Simulation summary

DFT (PBEsol) gives the (010) surface of Ag2Te2S (C2/m) (6.4 Å film) a surface energy of 0.3 J/m^2.
hybrid DFT (HSE06) gives a (100) slab of CsCNSe (Pnma) (film 4.0 angstroms in thickness) a computed energy band gap of 4.8 eV.
r2SCAN+SOC predicts that a (101) slab of Sc5Au4In (P4/mmm) (film 9.9 angstroms in thickness) has a work function of 3.8 eV.
DFT (r2SCAN) gives the point defect V_Ba^0 in Ba2In2O5 (barium indium oxide) (Pmm2) (calculated in a cell of 36 atoms) a mean radial displacement of the defect's first coordination shell (positive outward) of 0.182 Å and a largest host-atom relaxation distance of 0.330 Å.
DFT (r2SCAN) gives Pt2Ag (I4/mmm) an a of 2.757 Å and a c-axis lattice parameter of 12.52 Å.
PET-OMat-S (machine-learned potential) predicts that DyCo2Ge2 (I4/mmm) has a formation energy from the elements of -0.6 eV atom⁻¹.
r2SCAN+SOC predicts that the point defect V_Ta^0 (site 4 of 4) in Ta4WTe10 (Cm) (45-site supercell, all Δμ = 0 relative to the elemental phases) (remark: doubtful: it includes the strain energy of another functional's geometry) has a formation energy E_f of 2.7 eV.
HISS+SOC gives a slab model of the (110) surface of Hf2ZnIn (ca. 8 Å thick, outermost indium exchanged for magnesium) a near-Fermi-level density of states (DOS, window half-width ≈ 0.2 eV) of 0.653 states/eV per atom.
hybrid DFT (HSE06) predicts that GdBiSO2 (Cm) has a magnetization M of 1.4 μB/atom.
MACE-MPA-0+D3(BJ) (machine-learned potential) gives the point defect V_Mg^0 (site 1 of 4) in CdMg4ZnO6 (Cm) (36-site supercell, all Δμ = 0 relative to the elemental phases) a formation energy E_f of 7.1 eV.
hybrid DFT (HSE06) gives V2Cr3 (I4/mmm) a near-Fermi-level density of states (DOS, window half-width ≈ 0.4 eV) of 0.558 states/eV per atom.
hybrid DFT (HSE06) predicts that a slab model of the (001) surface of Ti3Zn2O (about 8 Å thick, orientation given in the ordered crystal's axes, with chromium in place of the outermost titanium) has a near-Fermi-level density of states (DOS, window half-width ≈ 0.2 eV) of 0.326 states/eV per atom, a spin polarization P close to the Fermi level of 7.86 % and a maximum local spin moment of 3.455 μB.
DFT (PBEsol) gives La4Pt3AuGe8 (Cm) a LaPtGe2–LaAuGe2 mixing energy (Cmcm endmembers as reference) of -2.978 meV atom⁻¹.
mBEEF gives SrCaSe3S (Aem2) a CBM effective mass of 0.45 m_e.
rev-vdW-DF2 predicts that TaSe2H (R3m) has a CBM effective mass of 0.56 m_e.
DFT-LDA gives the point defect Co_Mo in tetragonal strontium molybdate(VI) (doped with 12.5% cobalt) a M_tot per cell of 1 μB and a maximum local spin moment of 0.503 μB.